First-principles data

Task: estimate the hybrid DFT (HSE06) result for Na2TmReN4 [Pmn21, #31] (remark: 4f levels left out).
Answer: calculated least direct gap 3.74 eV, calculated band gap with spin-orbit coupling 3.62 eV and calculated least direct gap with spin-orbit coupling 3.67 eV

Q: What does DFT (r2SCAN) give for Co2ZnGa [P4/mmm, #123]?
A: The largest spin moment within a sphere is 1.16 μB.